First-principles data

P-doped 3C-SiC (F-43m) with 3.12% of the C sites substituted (1.5×10²¹ cm⁻³), regularly spaced neutral dopants, constrained to the pristine r2SCAN cell, no SO coupling by LAK on r2SCAN geometries (remark: the same calculation in HSE06 missed its lab check) → calculated energy gap change due to doping, between the band edges of host character -0.148 eV
F_O in a-InGaZnO4 (cooling rate 3 K/ps), O site originally coordinated by three In at 2.06, 2.09 and 2.10 Å, Fermi level at the CBM, relative to ½F2 and ½O2 by HISS (remark: a learned potential made the glass; not checked against measurements; one site in one model) → defect formation energy, q = +1 -0.56 eV, defect formation energy, q = -1 -0.46 eV
amorphous In-Zn oxide (In:Zn = 1:3), In atom (with a share of the trapped electrons; neighbours O at 2.09, 2.22, 2.25 and 2.47 Å; nearest metal Zn at 2.91 Å; 3.88 Å from the defect) at an O vacancy holding one H (charge -1; as H on metal; the missing O was bonded to 1 In and 3 Zn; nearest metals Zn at 2.0 Å, Zn at 2.1 Å, Zn at 2.4 Å, In at 2.5 Å and Zn at 3.1 Å) by HSE06 on r2SCAN geometries (remark: such values missed their lab check, which had only other elements; a learned potential made the glass; it may ionize in a larger cell; metals trap two of the electrons, and in HSE06 such forms are almost never as stable as charge +1; includes a lasting rearrangement of the glass) → ¹¹⁵In NQCC (C_Q) -275 MHz, ηQ 0.73
bare Pt(111) surface, surface Pt atom (bonded to 9 Pt, and to C and Mo of the adsorbate; 0.1 Å above the adsorbate-free surface's top heavy atom) beside the adsorbed product of the step Mo(CO)6 → Mo(CO)5* + CO*, at a coverage of 0.94/nm² by PBEsol ΔSCF on r2SCAN+rVV10 geometries (remark: its lab check passed, but had no case like this; the program warned about the relaxation's electronic state; the product may have lower forms) → EB(Pt 4f7/2) (EF = 0, calibrated to one experimental line) 71.47 eV, platinum 4f7/2 core-electron binding energy shift (ΔCEBE) from the same level in the substrate 0.41 eV
wurtzite GaN (P63mc), interstitial As, with the pure elements as reservoirs by HSE06 (remark: a lower state may be missing; not checked against measurements) → formation energy with the Fermi level at midgap 7.96 eV, lowest-formation-energy charge state at midgap 1 e, formation energy at the VBM for charge state +3 3.70 eV, formation energy at the VBM for charge state +1 6.35 eV, formation energy at the VBM for charge state 0 8.28 eV, formation energy at the VBM for charge state -1 11.02 eV
the transition state of the gas-phase ligand exchange TaBr5 + SiCl4 → TaBr4Cl + SiBrCl3, singlet path by ωB97X-D3(BJ) → Ta-Br distance (breaking bond) 2.65 Å, MBO(Ta–Br) for the breaking bond 0.62, Si-Cl distance (breaking bond) 2.30 Å, MBO(Si–Cl) for the breaking bond 0.71, Ta···Cl separation in the nascent bond 2.54 Å, Mayer bond order between the bond-forming Ta and Cl atoms 0.58
m-HfO2, N-on-O substitution, O site surrounded by 3 Hf atoms averaging 2.08 Å away, m_tot(q = +4) = 1 μB, m_tot(q = +3) = 0 μB, q = +3 not in its ground-state configuration by HISS (remark: it has rearranged away from the named sites; one charge is never the lowest (negative U); the host also self-traps holes; such barriers missed their lab check, and real ones can be far lower) → classical h⁺ capture barrier (CCD curve crossing, q_initial = +3) 0.01 eV, nonradiative hole capture barrier in the Marcus approximation, charge state +3 before capture 0.01 eV
graphene with an adsorbed Au_2 cluster, most stable cluster geometry obtained, surface reaction not included by PBEsol (remark: the same calculation in r2SCAN+rVV10 missed its lab check) → energy released per atom when isolated adatoms aggregate into the cluster (positive if exothermic) 1.33 eV, ΔE for detaching one adatom to infinite separation on the surface 2.67 eV, E/atom above the bulk metal 1.99 eV, Eb = (E_slab + n E_atom − E_cluster/slab)/n 1.74 eV
NiCl2 (10-14), reaction Ni* + 2 Cl* + CH3OH(g) → Ni vacancy + NiCl(OCH3)(g) + HCl(g) at a top Ni atom (originally bonded to 5 Cl), lateral cell area of 1.44 nm² by ωB97M-V//r2SCAN+rVV10 (remark: r2SCAN+rVV10 missed its lab check on which materials etch) → net reaction energy per atom removed 4.19 eV
adsorbed SiH3SiHSiH3 on Si-terminated tetragonal WSi2(112) by rev-vdW-DF2 (remark: this method missed its lab check) → ΔEf [SiH4(g)/H2(g) reference] -1.13 eV
gas-phase reaction SnCl3(OMe) → SnHCl3 + HCHO by r2SCAN-D4//PBE0-D3(BJ) (remark: not checked against measurements) → ΔH‡_298K for a single step 213.3 kJ mol⁻¹
gaseous TaEtCl2, name: dichloro(ethyl)tantalum by B2GP-PLYP-D3(BJ)//ωB97X-D3(BJ) (remark: not checked against measurements; a ground state's spin is unsure) → vertical ionization potential 7.27 eV, adiabatic ionization energy (AIE) including structural rearrangement of the cation 6.57 eV, EA_v 1.00 eV, adiabatic EA 1.08 eV, vertical electron detachment energy of the anion 1.26 eV
Re2SbO6 (C2/c, monoclinic), r²SCAN geometry, b < c < a setting by LAK + Boltzmann transport with a constant mean free path (remark: the same calculation in r2SCAN missed its lab check; so anisotropic that a polycrystal's value can lie far from the mean; numerically unsure, as it hardly conducts in one direction) → ordinary Hall coefficient R0 in the weak-field limit at 295 K, averaged over directions (negative for electron-like carriers) -6.70 ×10⁻¹⁰ m³/C
clean (-111) surface of monoclinic ZrO2, ordered monolayer of the thiol C11H24S (R-SH → RS* + H*, R = undecyl, H* on a surface anion), areal density 4.51 nm⁻², 2-molecule supercell by BEEF-vdW on rev-vdW-DF2 geometries (remark: not checked against measurements; protons moved, so the layer isn't quite the equation's product) → per-molecule reaction energy ΔEr (from the uncoated surface and gaseous reactant, ΔEr < 0 favorable) -1.23 eV
MgNi6Ge6 (P6/mmm), r2SCAN structure by r2SCAN → ballistic conductance per unit area across the (0001) plane 0.786 ×10¹⁵ S/m², ballistic conductance per unit area across the (10-10) plane 0.441 ×10¹⁵ S/m², ballistic conductance per unit area across the (11-20) plane 0.441 ×10¹⁵ S/m², ballistic conductance per unit area across the (10-11) plane 0.547 ×10¹⁵ S/m²
amorphous MoO3 with 4.1 OH per nm² (a model of molybdenum's native oxide), tricarbonyl(trimethylenemethane)ruthenium adsorbed, 1.46 nm² cell by transition-state theory on r2SCAN+rVV10 (remark: not checked against measurements; one patch of a glass that a learned potential made) → Arrhenius activation energy Ea,des for desorption of the intact molecule, T = 250 °C 0.66 eV, log10(A_des / s⁻¹) for molecular desorption at 250 °C 17.3, log10 k_des (k_des in s⁻¹) for desorption of the intact molecule at 150 °C 9.4, log10 k_des (k_des in s⁻¹) for desorption of the intact molecule at 250 °C 10.9, log10 k_des (k_des in s⁻¹) for desorption of the intact molecule at 350 °C 11.9, log10 k_des (k_des in s⁻¹) for desorption of the intact molecule at 450 °C 12.6